formula & case & functional & remark & adsorption energy of the reacted state relative to the gas-phase molecule (negative if exothermic) [eV] \\
\hline
SiCl4 adsorbed on W(110), with half a layer of O in threefold hollows (2×1) & coverage 0.88 per nm², reacted: split into SiCl3 (on O) and Cl (on W), 1 Si-Cl bond opened & r²SCAN+rVV10 & not checked against measurements; other products may be lower & -1.70 \\
H2O2 adsorbate on the (110) face of chlorinated rutile TiO2, 2.6 terminal Cl/nm² and 2.6 bridging Cl/nm² & coverage 0.87 per nm², reacted: split into OH (on Ti) and OH (on Cl), 1 O-O bond opened & rev-vdW-DF2//r²SCAN+rVV10 & not checked against measurements; depends on the slab's thickness; other products may be lower & -1.95 \\
trimethylgallium adsorbed on clean AlN(10-10) & coverage 1.08 per nm², reacted: split into GaCH3 (on Al and N) and 2 × CH3 (on Al), 2 Ga-C bonds opened & r²SCAN+rVV10 & not checked against measurements; other products may be lower & -2.61 \\
ZrCp(NMe2)3 adsorbed on Ge(100)-(2×1), with one Cl on each dimer atom & coverage 0.78 per nm², reacted: split into ZrC9H17N2Cl (with Cl from the surface, unbound) and C2H6N (on Ge), 1 Zr-N bond opened & HSE06-D3//r²SCAN+rVV10 & not checked against measurements; other products may be lower & -1.55 \\
acetylacetone (enol) adsorbed on Si(110), with one H on each top Si atom & coverage 0.80 per nm², reacted: C5H9O2 (with H from the surface, on Si), 1 C-H bond opened and 1 C-H bond formed & RPBE-D3//r²SCAN+rVV10 & not checked against measurements; other products may be lower & -0.79 \\
Al(NMe2)3 adsorbed on amorphous SiO2 with 4.1 OH per nm² & coverage 0.69 per nm², reacted: AlC6H20N3 (with H2 from the surface, on O) & RPBE-D3//r²SCAN+rVV10 & the same calculation in r2SCAN+rVV10 missed its lab check; one small patch, and a learned potential made the glass; counts from the monomer, though the vapour can be largely dimers; the surface is metastable, as it has a lower form; other products may be lower & -3.50 \\
GaCl3/NiAl(110) adsorption system with a bare substrate & coverage 1.08 per nm², reacted: split into GaCl2 (on Al and Ni) and Cl (on Al and Ni), 1 Ga-Cl bond opened & vdW-DF2 & the same calculation in r2SCAN+rVV10 missed its lab check; counts from the monomer, though the vapour can be largely dimers; other products may be lower & -1.59 \\
RuO4 adsorbed on a-Si2N2O (1.7 NH2 nm⁻², 3.4 OH nm⁻², 3.4 NH nm⁻²) & coverage 0.85 per nm², reacted: RuNO4H2 (with NH2 from the surface, on Si) & RPBE-D3//r²SCAN+rVV10 & not checked against measurements; one small patch, and a learned potential made the glass; the surface is metastable, as it has a lower form; other products may be lower & 0.04 \\
HBr on hydroxylated m-HfO2(-111) (2.3 terminal OH, 2.3 bridging OH, 2.3 H2O per nm²) & coverage 0.76 per nm², reacted: split into Br (on Hf) and H (on O), 1 Br-H bond opened & r²SCAN+rVV10 & not checked against measurements; other products may be lower & -1.70 \\
Si2Cl6 adsorbed on bare monoclinic ZrO2(-111) & coverage 0.75 per nm², reacted: split into Si2Cl4 (on O and Zr) and 2 × Cl (on Zr), 2 Si-Cl bonds opened & HSE06-D3//r²SCAN+rVV10 & not checked against measurements; other products may be lower & -4.65 \\
COS on Ru(0001) with every fcc hollow filled by H & coverage 0.99 per nm², reacted: CHSO (with H from the surface, on Ru) & vdW-DF2 & not checked against measurements; other products may be lower & -0.27 \\
AlEt3 adsorbed on Si0.5Ge0.5(100), with OH on each dimer's Si and H on its Ge, on alternate sides of the row & coverage 0.82 per nm², reacted: split into AlC4H11O (with OH from the surface, unbound) and C2H5 (on Si), 1 Al-C bond opened & ωB97M-V//r²SCAN+rVV10 & not checked against measurements; one random arrangement of the alloy; counts from the monomer, though the vapour can be largely dimers; other products may be lower & -1.71 \\